First-principles data

With transition-state theory on r2SCAN+rVV10, we obtain for a single CH₄ molecule on suspended graphene with one H-terminated nanopore (one six-atom ring missing, one H on each of 6 rim atoms) (remark: not checked against measurements; rough, by a factor of ten or more; no tunnelling) a decadic logarithm of the sheet penetration rate (s⁻¹ per opening, from free gas at 1 bar, 25 °C) of -44.2, a log10 of the pre-exponential factor in s⁻¹ for permeation per pore from the gas at 1 bar and 25 °C of 2.3, a decadic logarithm of the sheet penetration rate (s⁻¹ per opening, from free gas at 1 bar, 400 °C) of -17.0 and a log10 of the pre-exponential factor in s⁻¹ for permeation per pore from the gas at 1 bar and 400 °C of 3.6.